Compound & System & Method & Remark & Isotropic ¹³C hyperfine coupling constant [MHz] & Dipolar ¹³C hyperfine coupling constant T (A∥ = a$_{iso}$ + 2T) [MHz] & Voronoi spin population of the atom [electrons] \\
\hline
4H-silicon carbide & complex of H at an interstitial site and a Si-site vacancy, 4H polytype, charge 0, spin 3/2, on the hexagonal site of Si, about C3v symmetry, nucleus: C with 4 Si at 1.88 to 1.89 Å, 2.91 Å from the atom with the most spin, mean of 6 alike & PBEsol on HSE06 geometries & a state with opposed spins is lower; not HSE06's ground state & 5.20 & 1.84 & 0.052 \\